Formula, System, Theory, Wiberg bond index (WBI) for the B-O bond to the departing group, IAO-derived charge of the boron center [e], Charge of the departing O atom in the intrinsic atomic orbital basis [e], WBI of the newly formed B–F bond
intermediate in the aqueous cleavage of the B-O bond of B(OH)2-OSi(OH)3 (a cluster model of borosilicate glass) by F⁻, "2 further explicit waters, etchant at 1 mol/L, associative path; at this point: adduct", ωB97M-V/SMD//B3LYP-D4, 0.77, 0.94, -0.93, 0.68